formula & space group & system & theory & result & observed \\
\hline
KNaAc₂N₄H₄ & No. 8 & - & DFT (r2SCAN) & mass density 5.42 g/cm³; energy above the lowest-energy combination of other phases 2 meV per atom; cohesive energy 3.86 eV per atom & - \\
PdTeSe & No. 156 & - & r²SCAN+rVV10 & mass density 7.87 g/cm³; energy above the lowest-energy combination of other phases -4 meV per atom; cohesive energy 3.54 eV per atom; DOS at EF 0.43 per eV per atom & - \\
K₃Pd₈Hg & No. 160 & - & DFT (r2SCAN) & mass density 8.16 g/cm³; cohesive energy 3.06 eV per atom; DOS at EF 0.715 per eV per atom & - \\
KMgH₂(BH₄) & No. 63 & - & DFT (r2SCAN) & mass density 1.21 g/cm³; energy above the lowest-energy combination of other phases 77 meV per atom; cohesive energy 2.84 eV per atom & - \\
NaNO₃ & No. 148 & - & r²SCAN+rVV10 & mass density 2.29 g/cm³; energy above the lowest-energy combination of other phases 77 meV per atom; cohesive energy 3.87 eV per atom & NaNO3 (G0_1 type, R-3c): density 2.257 g/cm³; NaNO3 (R-3c): cohesive energy 1795.4 kJ/mol (enthalpy of atomisation at 298 K) \\
Co₃Ge₂ & No. 62 & - & DFT-PBEsol & mass density 8.89 g/cm³; energy above the lowest-energy combination of other phases 0 meV per atom; DOS at EF 0.80 per eV per atom & - \\
Hf₈Pt₈In₄Sb₄H & No. 3 & no spin & DFT (r2SCAN) & mass density 12.72 g/cm³; cohesive energy 5.69 eV per atom; DOS at EF 0.112 per eV per atom & - \\
Na₄AgAsSe & No. 74 & - & DFT (r2SCAN) & mass density 3.49 g/cm³; energy above the lowest-energy combination of other phases 51 meV per atom; cohesive energy 2.56 eV per atom & - \\
Sc₃Pt & No. 194 & - & DFT (r2SCAN) & mass density 6.83 g/cm³; energy above the lowest-energy combination of other phases 140 meV per atom; cohesive energy 5.09 eV per atom; DOS at EF 0.88 per eV per atom & - \\
LiSmSi & No. 129 & - & r²SCAN+rVV10 & mass density 4.95 g/cm³; energy above the lowest-energy combination of other phases 26 meV per atom; DOS at EF 0.22 per eV per atom & - \\
Ba₃Mg₂ & No. 148 & - & DFT (r2SCAN) & mass density 3.05 g/cm³; cohesive energy 1.90 eV per atom; DOS at EF 0.97 per eV per atom & - \\
TiB₂ & No. 12 & - & DFT (r2SCAN) & mass density 4.23 g/cm³; energy above the lowest-energy combination of other phases 346 meV per atom; cohesive energy 6.46 eV per atom; DOS at EF 0.19 per eV per atom & TiB2 (AlB2 type, P6/mmm): density 4.52 g/cm³ (X-ray density); TiB2 (P6/mmm): cohesive energy 445 kcal/mol (derived from the formation enthalpy) \\